Computed values

When Zn₄Al (Cmmm, No. 65) is calculated with HSE06, the ΔHf is 0.1 eV atom⁻¹. When Cs₂InBiIBr₅ (P1, No. 1) is calculated with MS-B86bl (remark: doubtful: it includes the strain energy of another functional's geometry), the ΔHf is -1.1 eV atom⁻¹.